Simulation summary

[GGA-PBEsol] VPd3 (P63/mmc): magnetic moment per atom = 0.26 μB/atom
[r²SCAN] CoTi3S6 (R3, No. 146), R3 configuration, 45% heteroatomic pairs: magnetic moment per atom = 0.19 μB/atom; vs measured: CoTi3S6 (phase not stated): saturation moment per atom = 0.05 μB (saturation moment, per intercalated metal atom)
[HSE12s] Ni4EuSb2 (R-3m, No. 166): magnetic moment per atom = 1.45 μB/atom
[HSE] ZnIr4Co (P4/mmm, No. 123): magnetic moment per atom = 0.18 μB/atom
[LDA] Co2Ag3Ru (P3m1, No. 156), at the lattice parameters of RuNi3Co2: magnetic moment per atom = 0.38 μB/atom
[r²SCAN] Co4Mn3 (I4/mmm, No. 139): magnetic moment per atom = 2.24 μB/atom
[HSE] CuLaF6 (R-3m, No. 166): magnetic moment per atom = 0.25 μB/atom
[WC] GaCr2Ta (P4/mmm, No. 123): magnetic moment per atom = 0.54 μB/atom
[HSE] CdMn8Ta3 (P3m1, No. 156): magnetic moment per atom = 1.36 μB/atom
[Hartree-Fock] Ca2MnBr6 (R-3): magnetic moment per atom = 0.56 μB/atom
[GGA-PBEsol] Ba2ULi2S5 (C2/m): magnetic moment per atom = 0.20 μB/atom
[GAM] PdNiFe2Te8 (C2/m, No. 12), at the lattice parameters of Fe2PdPtTe8: magnetic moment per atom = 0.22 μB/atom
[WC] L12 Fe3Al (Pm-3m): magnetic moment per atom = 1.65 μB/atom; vs measured: Fe3Al (Fm-3m): saturation moment per atom = 1.3 μB
[HSE] TiCr2NiSe6 (R3, No. 146): magnetic moment per atom = 0.40 μB/atom
[r2SCAN+SOC] CrBaS2 (P4/nmm, No. 129), (001) biaxial strain, ε = +1.5%: magnetic moment per atom = 1.00 μB/atom
[HLE17] Pd8Mn (I4/mmm, No. 139), (110) biaxial strain, ε = -1.5%: magnetic moment per atom = 0.69 μB/atom
[HISS] Sn2Mn2Lu (I4/mmm, No. 139), (100)-plane biaxial strain: -4.5%, cell clamped out of plane (remark: not the ground state; doubtful): magnetic moment per atom = 0.00 μB/atom
[OFR2] PbMoF6 (P312): magnetic moment per atom = 0.25 μB/atom
[GGA-PBEsol] VAu2 (Cmcm), +2.4% biaxial strain in the (010) plane: magnetic moment per atom = 0.00 μB/atom
[BEEF-vdW] MnFeIr2Co2Pb2 (P-4m2), on the lattice of MnFeIr2Co2Ga2: magnetic moment per atom = 1.25 μB/atom
[TM] Al5Co6Si (Cmmm, No. 65): magnetic moment per atom = 0.14 μB/atom
[r2SCAN+rVV10] Ca2IrAlO6 (C2/m), on the lattice of Ca2IrGaO6: magnetic moment per atom = 0.20 μB/atom
[HSEsol] Ni3Pt2 (I4/mmm, No. 139), at the lattice parameters of Pt2Ag3: magnetic moment per atom = 0.85 μB/atom
[GGA-PBEsol] Ag3CeSb2 (P-3m1, No. 164): magnetic moment per atom = 0.16 μB/atom
[r²SCAN] inverse Heusler CoMn2Si (remark: doubtful): magnetic moment per atom = 0.75 μB/atom
[r2SCAN+rVV10] cubic perovskite NiTlF3, (110) biaxial strain, ε = +2%: magnetic moment per atom = 0.00 μB/atom; vs measured: unstrained NiTlF3 (6H, P63/mmc): saturation moment per atom = 0.084 μB (77 K)
[r²SCAN] NbMoRuCo (F-43m) (remark: doubtful: the run may have ended in a false, metastable or unconverged electronic or spin state): magnetic moment per atom = 0.01 μB/atom
[rev-vdW-DF2] MnBr3 (R-3, No. 148), magnetic moments reversed on every other (10-10) plane: magnetic moment per atom = 0.00 μB/atom
[r2SCAN+rVV10] MnGa4CuSe8 (R3m, No. 160), at the lattice parameters of CuIn4MnSe8: magnetic moment per atom = 0.28 μB/atom
[AM05] Ru8Mn4SbAs3 (Pm-3m, No. 221), under uniaxial strain of -2.25% in the [001] direction: magnetic moment per atom = 0.99 μB/atom
[HSE] Na2FeRuSe6 (R-3) (remark: doubtful): magnetic moment per atom = 0.27 μB/atom
[r2SCAN+D3(BJ)] ReMo4S9Te (Cm, No. 8), (001) biaxial strain, ε = -2.4%: magnetic moment per atom = 0.05 μB/atom